Q: What does DFT-r2SCAN give for the complex formed by a Ga-on-As antisite and a H interstitial in gallium monoarsenide (charge -1, Cs symmetry, atom: the defect's H, with 2 Ga as neighbours) (remark: the cell may be too small)?
A: The highest local vibrational mode (LVM) frequency with only this atom allowed to move is 1890 1/cm, the ν̃_E (intermediate-stiffness axis, all other atoms fixed) is 914 1/cm and the Einstein-oscillator wavenumber ν̃_E for one atom vibrating along its axis of smallest force constant in an otherwise rigid lattice is 382 1/cm.

Q: What does DFT-r2SCAN give for P on Al's site in alpha-Al2O3 (space group R-3c) (charge -2, C3 symmetry, atom: the defect's P, with 3 O as neighbours)?
A: The highest local vibrational mode (LVM) frequency with only this atom allowed to move is 395 1/cm, the ν̃_E (intermediate-stiffness axis, all other atoms fixed) is 353 1/cm and the Einstein-oscillator wavenumber ν̃_E for one atom vibrating along its axis of smallest force constant in an otherwise rigid lattice is 353 1/cm.

Task: estimate the DFT-r2SCAN result for the complex formed by a Be dopant on a Si site and a Sc dopant on a Si site in 4H-carborundum (space group P6₃mc, hexagonal) (4H polytype, charge -1, C1 symmetry, atom: the defect's Be, with 4 C as neighbours) (remark: the structure may be metastable in r2SCAN; the structure changed as it relaxed).
Answer: highest local vibrational mode (LVM) frequency with only this atom allowed to move 651 1/cm, ν̃_E (intermediate-stiffness axis, all other atoms fixed) 619 1/cm and Einstein-oscillator wavenumber ν̃_E for one atom vibrating along its axis of smallest force constant in an otherwise rigid lattice 471 1/cm

Task: estimate the DFT-r2SCAN result for the complex formed by a Si dopant on a Ge site and an O vacancy defect in rutile germanium(IV) oxide (space group P4₂/mnm, tetragonal) (charge +2, C2v symmetry, atom: the defect's Si, with 5 O as neighbours).
Answer: highest local vibrational mode (LVM) frequency with only this atom allowed to move 598 1/cm, ν̃_E (intermediate-stiffness axis, all other atoms fixed) 580 1/cm and Einstein-oscillator wavenumber ν̃_E for one atom vibrating along its axis of smallest force constant in an otherwise rigid lattice 494 1/cm

Task: estimate the DFT-r2SCAN result for the complex formed by a C dopant on a N site and a H interstitial in aluminium nitride (charge +1, Cs symmetry, atom: the defect's H, with 1 C as neighbours).
Answer: highest local vibrational mode (LVM) frequency with only this atom allowed to move 2860 1/cm, ν̃_E (intermediate-stiffness axis, all other atoms fixed) 846 1/cm and Einstein-oscillator wavenumber ν̃_E for one atom vibrating along its axis of smallest force constant in an otherwise rigid lattice 508 1/cm

Q: What does DFT-r2SCAN give for the complex formed by a C dopant on a B site and a C dopant on a N site in c-boron nitride (charge 0, C3v symmetry, atom: one of the defect's two C, with 1 C and 3 B as neighbours)?
A: The highest local vibrational mode (LVM) frequency with only this atom allowed to move is 1009 1/cm, the ν̃_E (intermediate-stiffness axis, all other atoms fixed) is 1007 1/cm and the Einstein-oscillator wavenumber ν̃_E for one atom vibrating along its axis of smallest force constant in an otherwise rigid lattice is 1005 1/cm.

Q: What does HSE06 at r2SCAN's lattice give for the complex formed by a C dopant on an O site and a Ca dopant on a Zr site in m-zirconium(IV) oxide (charge -2, at a 3-fold site of O, C1 symmetry, atom: the defect's C, with 1 O and 3 Zr as neighbours)?
A: The highest local vibrational mode (LVM) frequency with only this atom allowed to move is 742 1/cm.